Calculated properties

Q: What does PET-OMat-S (machine-learned potential) give for the neutral point defect V<sub>C</sub> (next to 6 Ti) in rhombohedral Ti<sub>4</sub>HfC<sub>2</sub>N<sub>3</sub> (space group R3m) (40-atom cell, from the pure elements)?
A: The E<sub>form</sub> is 1.05 eV.

Q: What does SCAN give for the neutral point defect Pb<sub>i</sub> in orthorhombic CdPb<sub>4</sub>S<sub>5</sub> (space group Immm) (30-atom cell, from the pure elements) (remark: doubtful: it includes the strain energy of another functional's geometry)?
A: The E<sub>form</sub> is 2.02 eV.

Q: What does MS1 give for the neutral point defect V<sub>Fe</sub> (site 3 of 4) in monoclinic GaFe<sub>8</sub>Hf<sub>3</sub> (space group Cm) (36-atom cell, from the pure elements) (remark: doubtful: it includes the strain energy of another functional's geometry)?
A: The E<sub>form</sub> is 2.89 eV.

Q: What does MS2 give for the neutral point defect V<sub>Ga</sub> (next to 1 As and 3 P) in orthorhombic Ga<sub>4</sub>P<sub>3</sub>As (space group P222<sub>1</sub>) (32-atom cell, from the pure elements) (remark: doubtful: it includes the strain energy of another functional's geometry)?
A: The E<sub>form</sub> is 4.12 eV.

Q: What does LDA give for the neutral point defect N<sub>i</sub> in tetragonal Co<sub>2</sub>CaSiGe (space group I4mm) (25-atom cell, from the pure elements) (remark: doubtful: it includes the strain energy of another functional's geometry)?
A: The E<sub>form</sub> is -0.84 eV.

Q: What does r2SCAN give for the neutral point defect C<sub>i</sub> in hexagonal In<sub>3</sub>Hf<sub>10</sub>Sb<sub>3</sub> (space group P-62m) (32-atom cell, from the pure elements)?
A: The E<sub>form</sub> is -2.75 eV.

Task: estimate the vdW-DF2 result for the neutral point defect V<sub>Co</sub> in cubic Co<sub>4</sub>ZrMg (space group F-43m) (24-atom cell, from the pure elements) (remark: doubtful: it includes the strain energy of another functional's geometry).
Answer: E<sub>form</sub> 1.24 eV

Task: estimate the HSE06 result for a neutral Pd-on-Zn antisite in VPd2Zn (space group P4/mmm) (32-atom cell, from the pure elements) (remark: doubtful: it includes the strain energy of another functional's geometry).
Answer: E<sub>form</sub> 0.56 eV

Q: What does r2SCAN give for the neutral point defect V<sub>Ru</sub> (8-fold site) in rhombohedral GaRu<sub>3</sub>Sc<sub>4</sub> (space group R-3m) (32-atom cell, from the pure elements)?
A: The E<sub>form</sub> is 1.66 eV.

Q: What does r2SCAN give for the neutral point defect H<sub>i</sub> in skutterudite Pt<sub>4</sub>LaGe<sub>12</sub> (34-atom cell, from the pure elements)?
A: The E<sub>form</sub> is 0.30 eV.

Q: What does r2SCAN give for the neutral point defect V<sub>Cs</sub> in rhombohedral Au<sub>3</sub>Rb<sub>2</sub>CsAs<sub>2</sub> (space group R-3m) (32-atom cell, from the pure elements)?
A: The E<sub>form</sub> is 2.19 eV.

Task: estimate the r2SCAN result for a neutral La vacancy (site 1 of 5) in La12Y3In (space group P4/mmm) (32-atom cell, from the pure elements) (remark: doubtful: the cells may differ in a second way, such as a distortion that only some of them made, so their differences needn't come from the stated change).
Answer: E<sub>form</sub> 1.17 eV